Computed values

## NbWS4 in P-6m2
TPSS results
remark: doubtful
near-Fermi-level density of states (DOS, window half-width ≈ 0.4 eV): 0.356 states/eV per atom

## Al₃Ga₅Te₂Se₂S₄, 2D sheet
RPBE results
remark: doubtful: it includes the strain energy of another functional's geometry
mixing enthalpy ΔH_mix with respect to Al₄TeSeS₂ and Ga₄TeSeS₂ in the same 2D structure: -4.145 meV/atom

## TiSi₂O₆ in C222, orthorhombic, neutral Si vacancy, vs. pure elements, 36 atoms/cell
DFT (r2SCAN) results
remark: doubtful: it includes the strain energy of another functional's geometry
defect formation enthalpy ΔHf: 14.35 eV

## Sn₃Ge₃SeS₂Te₃ in Cm, monoclinic, (010) surface plane, film thickness 18.6 Å
HSE06@PBE results
computed VBM–CBM gap: 0.78 eV

## SnSi₃ in Pmn2₁, orthorhombic, (100) surface plane, 6.0-Å-thick slab passivated with hydrogen
HSE06@PBE results
computed VBM–CBM gap: 2.04 eV

## Al₄GaN₅ in R3m, rhombohedral, neutral Al vacancy (site 2 of 4), vs. pure elements, 40 atoms/cell
DFT-PBEsol results
defect formation enthalpy ΔHf: 9.21 eV

## NiO in R3̄m, rhombohedral, neutral Ni vacancy, periodic cell with 28 atoms
PBEsol+U results
total spin magnetic moment of the cell: 0.000 Bohr magnetons
highest spin magnetic moment among all atomic sites: 1.663 Bohr magnetons

## Mg3ZnCd2Te6 in Cm, (010) surface, 13.6 Å film
PBEsol+D3 results
CBM depth below vacuum: 3.58 eV

## wurtzite MgTe in P63mc, (11-20) surface, 6.8 Å film
hybrid DFT (HSE06) results
computed smallest valence-to-conduction band gap at the same k-point: 3.520 eV
experiment: bulk MgTe (β, wurtzite, P63mc): band gap = 3.49 eV (direct)

## Fe3Ge in Pm-3m, (111) surface, 10.5 Å film
WC results
near-Fermi-level density of states (DOS, window half-width ≈ 0.2 eV): 0.622 states/eV per atom
spin polarisation near the Fermi level: -47.92 %
highest spin magnetic moment among all atomic sites: 2.332 Bohr magnetons

## Fe₃NiB₂ in Fmm2, orthorhombic
DFT-PBEsol results
unit-cell edge length a: 4.168 angstrom
b-axis lattice constant: 7.048 angstrom
c: 7.086 angstrom
density: 7.909 g/cm³
mean NN distance: 2.119 angstrom
minimum interatomic distance: 2.084 angstrom

## SiC in P6₃/mmc, hexagonal, (101̄0) surface plane, film thickness 12.4 Å
DFT-PBEsol results
computed VBM–CBM gap: 0.00 eV
experiment: bulk SiC (4H, P63mc): band gap = 3.2 eV (300 K)

## TlAs in F-43m, (110) surface, 9.0 Å film
DFT-PBEsol results
ionization potential (IP): 4.66 eV

## AlInGa2Sb3As in Pm
DFT (r2SCAN) results
cell volume per atom: 28.9 Å³/atom

## ScTaMo₄ in F4̄3m, cubic, Hf on the Sc site, substituted fraction x = 1/4
DFT-PBE results
near-Fermi-level density of states (DOS, window half-width ≈ 0.4 eV): 0.578 states/eV per atom

## Ge in P6₃/mmc, hexagonal, substitutional Zn dopant (site 1 of 2), substituted fraction x = 1/36
DFT (LDA) results
near-Fermi-level density of states (DOS, window half-width ≈ 0.4 eV): 0.462 states/eV per atom